Computed values

1. bcc Nb, v_Nb-mediated Ta_Nb diffusion, path: the lowest for long-range travel: PBEsol (remark: this method makes the host too soft in shear; an unconfirmed saddle; this method missed its lab check) migration barrier at a hydrostatic volumetric strain of -1.5% 0.549 eV, migration barrier at a hydrostatic volumetric strain of +1.5% 0.559 eV, migration energy at -2% biaxial strain in the (110) plane for the most favorable orientation 0.459 eV, migration energy at +2% biaxial strain in the (110) plane for the most favorable orientation 0.487 eV, activation energy for migration in the most favorable orientation, uniaxially stressed along [100] to -1% strain 0.543 eV, activation energy for migration in the most favorable orientation, uniaxially stressed along [100] to +1% strain 0.543 eV
2. dissociation of adsorbed Mo(C6H6)(CO)3 to adsorbed Mo(CO)3 and C6H6 on the Mo(110) surface with NH preadsorbed at a coverage of 9.1 nm⁻², lateral cell area: 1.75 nm²: optB88-vdW//rev-vdW-DF2 (remark: the same calculation in rev-vdW-DF2 missed its lab check on clean surfaces' barriers; counts from the reactant's rearranged layer; the top may be too high, as its layer is in a higher form than the reactant's; only an estimate, as no saddle converged; the clean surface's value is doubtful) change in transition-state energy from the clean surface, with both energies relative to the gas 2.62 eV